Calculated properties

According to r2SCAN, a (100)-oriented ZrPt7Si2 surface (I4/mmm, no. 139) (4.0 Å film) has a workfunction of 5.0 eV.

At the SG4 level, a (110)-oriented film of Y5PdTe4 (about 13 Å thick (on the ordered crystal's own axes)) shows a workfunction of 3.3 eV.